Calculated properties

Q: What does GGA-PBEsol give for Zn10S6Te3Se (P1)?
A: The density is 4.970 g/cm³, the mean distance to the nearest neighbour is 2.375 Å, the lattice constant a is 5.594 Å, the lattice constant b is 8.835 Å, the lattice constant c is 8.842 Å and the mean distance from Se to its 4 nearest neighbours is 2.456 Å.

Q: What does GGA-PBEsol give for a neutral Va<sub>B</sub> center in BC<sub>2</sub>N (#25) (32-atom cell) (remark: doubtful)?
A: The net spin moment of the cell is 0.396 μB and the largest spin moment on one atom is 0.096 μB.

Task: estimate the GGA-PBEsol result for Hf2ZrTi2N5 (Imm2).
Answer: energy of formation -1.93 eV/atom

Q: What does MEAM (force field) give for a (101)-oriented γ-titanium monoaluminide surface (6.9 Å film)?
A: The surface energy is 1.53 J/m2.

Q: What does DFT-LDA give for PdNiGe<sub>2</sub> (palladium nickel germanide) (#31) (remark: doubtful: it includes the strain energy of another functional's geometry)?
A: The energy of formation is -0.40 eV/atom.

Q: What does HSE06@PBE give for the (11-20) surface of GaAlP2 (R3m) (3.9 Å film)?
A: The electron affinity is 3.48 eV.

Task: estimate the rigid-ion Morse (force field) result for BaSrCu<sub>4</sub>O<sub>4</sub> (barium strontium copper oxide) (#119) (remark: doubtful: it relaxed to a cell whose proportions differ from the given one's by over 8%).
Answer: volume 14.9 Å³/atom

Q: What does r²SCAN give for a neutral Y vacancy in Y2BiO2 (I4/mmm) (25-atom cell)?
A: The density of states within about 0.4 eV of the Fermi level is 0.225 states/eV per atom.